Calculated properties

HSE06 run on O vacancy plus added NH near the interface between amorphous La2O3 and the amorphous SiO2 beneath it, 0.5 Å deep in a-La2O3, measured from interface 1 (remark: one site in one model; the passivant doesn't stay bonded at the defect; an unsure charge correction; its depth differs with its charge; this method missed its lab check) finished: E(+3/0) − EV, with EV of amorphous La2O3 = 1.67 eV
ωB97X-D3(BJ) run on prereaction complex for gas-phase formation of Sn(CH3)2F2 and CH4 from Sn(CH3)3F and HF by protonolysis, spin singlet finished: Sn–C distance (bond broken in the reaction) = 2.11 Å, Mayer bond order of the Sn–C bond broken in the reaction = 1.07, H–F distance (bond broken in the reaction) = 0.96 Å, Mayer bond order of the H–F bond broken in the reaction = 0.88, tin–fluorine distance for the bond that the reaction forms = 3.37 Å, bond order (Mayer) of the Sn–F bond formed on going from reactants to products = 0.06
r²SCAN with half a core hole run on amorphous Ga-Zn-O with Ga:Zn = 2:1, O atom (neighbours Ga at 1.85 Å (which has 4 O), Ga at 1.92 Å (4 O), Ga at 1.96 Å (5 O); 2.21 Å from the defect) at an O vacancy (charge +2; the missing O was bonded to 3 Ga; nearest metals Ga at 2.0 Å, Ga at 2.2 Å, Ga at 2.4 Å, Zn at 3.1 Å and Ga at 3.1 Å), broadened by 1 eV, energy scale aligned to the experimental peak of ZnO (remark: such values missed their lab check; a learned potential made the glass) finished: E_onset (O K-edge, σ = 0.25 Mb) = 532.96 eV, O K-edge absorption centroid position in the 528–548 eV window = 539.19 eV, X-ray absorption peak energy Ep (O K edge, 1st of 3 peaks) = 535.0 eV, energy of the 2nd of 3 maxima in the oxygen K-edge X-ray absorption spectrum = 539.5 eV, O K-edge XANES peak position (peak 3 of 3) = 542.6 eV
ωB97X-D3(BJ) run on reactant adduct in the vapor-phase ligand-exchange step ReCl5 + Zn(C2H5)2 → Re(C2H5)Cl4 + Zn(C2H5)Cl, triplet multiplicity finished: Re–Cl distance (bond broken in the reaction) = 2.31 Å, Mayer bond order of the Re–Cl bond broken in the reaction = 0.96, Zn–C distance (bond broken in the reaction) = 1.97 Å, Mayer bond order of the Zn–C bond broken in the reaction = 0.96, rhenium–carbon distance for the bond that the reaction forms = 4.10 Å, bond order (Mayer) of the Re–C bond formed on going from reactants to products = 0.00
ωB97M-V/C-PCM//B3LYP-D4 run on F⁻-assisted aqueous H2O2 oxidation of Si-H in the SiH2(SiH3)-H model cluster of silicon, 3 further explicit H2O molecules, [etchant] 1 M, preassociated, alternative path, multistep oxidation pathway (remark: this method missed its lab check) finished: effective activation Gibbs energy at 25 °C (maximum rise above the lowest preceding minimum, reactants included) = 125.8 kJ/mol
r²SCAN+rVV10 run on amorphous InGaZnO4 with 6.9 OH per nm², band of the Ga-O stretch of O bonded to Ga and Mo (mixed with the Mo-O stretch of O bonded to Ga and Mo; one mode per cell) at the reacting site before the step O-H* + O-MoO2Cl* → (O)2MoO2* + HCl (earlier: MoO2Cl2 binds at O-H and loses Cl as HCl), 1.2 nm² cell (remark: one small patch, and a learned potential made the glass) finished: bond length averaged over the stretching bonds = 1.831 Å, Cartesian IFC between the bonded atoms in the bond direction = 12.2 eV/Å²
RPBE run on C diffusion along the Cu(111)/Ti(0001) coincidence interface, heterointerface cell of 4:3 surface cells at 30°, Ti lattice strained to fit by -0.6% and -0.6% (remark: the same calculation in r2SCAN missed its lab check; an idealized interface; the defect probably lies lower away from the interface) finished: interstitial carbon energy relative to the most stable carbon state there = 0.00 eV
r²SCAN+rVV10 run on a shorted capacitor of wurtzite ZnO (0001) between Co(0001) electrodes, 8 cation planes thick, hcp Co strained to fit the film, abrupt single-domain model, planes counted from the interface that the polarization points away from (remark: not checked against measurements; an electrode reconstructed) finished: Bader charge averaged over the cations in cation plane 7 = 1.26 e, Bader charge averaged over the cations in cation plane 8 = 1.01 e